Computed values

crystal	symmetry	system	theory	r2SCAN Boltzmann-transport lattice thermal conductivity κ_lat at 300 K, averaged over x, y and z, with the mass of one element artificially changed [W/m-K]	largest principal value of the r2SCAN BTE lattice thermal conductivity tensor at 300 K with the mass of one element artificially altered [W/m-K]	smallest principal component of the lattice thermal conductivity tensor at 300 K from the Boltzmann transport equation with r²SCAN and a modified mass for one element [W/m-K]	ratio of maximum to minimum directional lattice thermal conductivity at 300 K from the Boltzmann transport equation with r2SCAN and an altered atomic mass for one element	isotopically pure average lattice thermal conductivity at 300 K (r2SCAN, BTE, one element's mass changed) [W/m-K]	mean phonon Γ/ω at 300 K (r2SCAN BTE, atomic mass of one species altered) [%]
YCu16In8B7Se32	P-4	temperature: 300, mass of: Y, mass: 10.8	Boltzmann equation in r2SCAN, with Y's mass set to 10.8	1.01	1.05	1.00	1.05	1.03	4.27